Calculated properties

Q: What does HSE06 give for SnGaRbF6 in P3, No. 143?
A: The calculated electronic band gap is 5.8 eV.

Q: What does r2SCAN+rVV10 give for C8H10ClN3O in P-1, No. 2?
A: The convex hull distance ΔE_hull is 214 meV per atom, the atomisation energy per atom is 4.71 eV atom⁻¹ and the mass density is 1.47 g/cm3.

Task: estimate the r2SCAN result for Bi4Pd15Rh in P4/mmm, No. 123.
Answer: enthalpy of formation -0.2 eV atom⁻¹

Q: What does r2SCAN give for Ru3MgLa2Sr2O12 in P21/c, No. 14?
A: The electron occupation of the 2p subshell per oxygen atom is 5.0 and the band center ε_2p − EF of occupied O states is -4.05 eV.

Task: estimate the r2SCAN result for Pt2Pd6Zr in P42/mnm, No. 136.
Answer: bare intraband plasma frequency ħω_p 4.15 eV, lowest bare plasma energy over all polarisations 3.83 eV, negative of the ratio of the real to the imaginary part of the permittivity at 633 nm 0.18, solar absorptance αs (opaque) 35 %, fraction of daylight transmitted by a 10-nm-thick film 21 % and hyperbolic window width 0.00 eV

Task: estimate the r2SCAN+rVV10 result for Fr2PBr5 in I4mm, No. 107.
Answer: dNN(P–Br) 2.27 angstrom and dNN(Fr–Br) 3.75 angstrom

Q: What does r2SCAN give for Al3Pd2Sr2 in C2/m, No. 12?
A: The plasma frequency is 3.96 eV, the RMS Fermi velocity is 5.54 ×10⁵ m/s, the bulk resistivity × electron mean free path is 19.4 ×10⁻¹⁶ Ω m², the smallest principal plasma frequency is 2.92 eV, the max. plasma freq. is 4.94 eV and the product of resistivity and electron mean free path along the most favourable axis is 14.7 ×10⁻¹⁶ Ω m².

Task: estimate the r2SCAN result for Ca6Pd5In in Immm.
Answer: electron occupation of the 4d subshell per palladium atom 9.7, band center ε_4d − EF of occupied Pd states -2.72 eV, electron occupation of the 5s subshell per indium atom 1.6, band center ε_5s − EF of occupied In states -5.46 eV, electron occupation of the 5p subshell per indium atom 2.8 and band center ε_5p − EF of occupied In states -1.78 eV

Q: What does r2SCAN+rVV10 give for VNbCSe2 in P3m1, No. 156?
A: The reflectance at 450 nm is 44 %, the reflectance at 550 nm is 42 %, the reflectance at 633 nm is 46 % and the reflectance at 650 nm is 46 %.

Task: estimate the r2SCAN+rVV10 result for C14H28MnN6O4S2 in P-1.
Answer: convex hull distance ΔE_hull 161 meV per atom, atomisation energy per atom 4.35 eV atom⁻¹ and mass density 1.49 g/cm3

Task: estimate the r2SCAN result for HgCu2GeSeS3 in Cm, No. 8.
Answer: average QTAIM charge of Cu 0.52 e, average QTAIM charge of Hg 0.54 e, average QTAIM charge of Ge 1.25 e, average QTAIM charge of Se -0.56 e and average QTAIM charge of S -0.76 e

Task: estimate the r2SCAN result for Ca(BF4)2 in C2/m.
Answer: average volume of calcium atoms by Bader partitioning 12.2 Å3, average volume of boron atoms by Bader partitioning 1.0 Å3 and average volume of fluorine atoms by Bader partitioning 15.7 Å3

Task: estimate the r2SCAN result for MnLiRbTe2 in I-4m2, No. 119.
Answer: critical temperature for antiferromagnetic order 124 K, MFA critical temperature Tc 295 K, Curie–Weiss temperature -285 K, spin-wave bandwidth 33 meV and maximum magnon velocity v_max 15 km s⁻¹

Q: What does r2SCAN+U give for Fe3LaBa2O9 in P-3m1, No. 164?
A: The electron DOS effective mass is 1.1 m_e, the conduction-band effective DOS at room temperature is 2.9e+19 per cm³, the E(next same-spin CB) − E(lowest CB) is 1.15 eV, the effective mass of holes is 2.5 m_e, the mh* (DOS) is 6.5 m_e and the effective density of states in the valence band at room temperature is 4.2e+20 per cm³.

Q: What does r2SCAN+rVV10 give for U3PbTl3Se8 in R-3m, No. 166?
A: The magnitude of the spin contribution to the uranium magnetic moment in the presence of SOC is 2.09 Bohr magnetons and the total spin magnetization with SOC is 6.65 μB per formula unit.

Q: What does r2SCAN give for Ca2P2O7 in P21/c?
A: The electron effective mass at 24° from c* is 0.54 m_e and the effective mass of electrons in the plane perpendicular to that direction is 0.52 m_e.

Q: What does r2SCAN+rVV10 give for C18H18Eu2N2O22 in P-1, No. 2?
A: The dNN(H–O) is 0.97 angstrom, the dNN(N–H) is 1.06 angstrom, the dNN(H–C) is 1.08 angstrom, the dNN(C–O) is 1.24 angstrom, the dNN(C–C) is 1.39 angstrom and the dNN(Eu–O) is 2.34 angstrom.

Q: What does r2SCAN give for Ru2CaSrSi4 in Pm, No. 6?
A: The average QTAIM charge of Sr is 1.32 e, the average QTAIM charge of Ca is 1.38 e, the average QTAIM charge of Ru is -1.21 e and the average QTAIM charge of Si is -0.07 e.

Q: What does r2SCAN+rVV10 give for GaLiNaI3 in P21/m, No. 11?
A: The electron occupation of the 4s subshell per gallium atom is 2.0, the occupied Ga 4s band centre relative to the VBM is -3.33 eV, the electron occupation of the 4p subshell per gallium atom is 1.1, the electron occupation of the 5p subshell per iodine atom is 5.5 and the occupied I 5p band centre relative to the VBM is -2.02 eV.

Q: What does r2SCAN give for Y4PdAg2Al in R-3m?
A: The interband part of Im ε(ω) at a photon energy of 0.5 eV is 64, the interband part of Im ε(ω) at a photon energy of 0.75 eV is 45, the interband part of Im ε(ω) at a photon energy of 1 eV is 29, the interband part of Im ε(ω) at a photon energy of 1.25 eV is 18, the interband part of Im ε(ω) at a photon energy of 1.5 eV is 12 and the interband part of Im ε(ω) at a photon energy of 2 eV is 9.8.

Q: What does r2SCAN+rVV10 give for K2ReCl5F in I4mm?
A: The average QTAIM charge of K is 0.89 e, the average QTAIM charge of Re is 1.94 e, the average QTAIM charge of Cl is -0.60 e and the average QTAIM charge of F is -0.70 e.

Measurements on MoO2Br2 (phase not stated) find a formation enthalpy of -150.4 kcal/mol (298 K).
Q: What does r2SCAN+rVV10 give for MoO2Br2 in Pmm2?
A: The enthalpy of formation is -1.4 eV atom⁻¹.

Task: estimate the r2SCAN result for Ag2BF6 in Pmc21, No. 26.
Answer: N(EF) 0.22 per eV per atom

Task: estimate the r2SCAN+rVV10 shifted to the HSE06 gap result for IrCuKBr6 in C2, No. 5.
Answer: calculated energy difference ΔE (absorption onset minus band gap) 0.08 eV, direct absorption edge (α = 10 μm⁻¹) 1.79 eV, coefficient of direct absorption for 589 nm light 8.0 per μm and η_max of an ideal 0.5 μm thick solar cell (direct transitions only) 27.8 %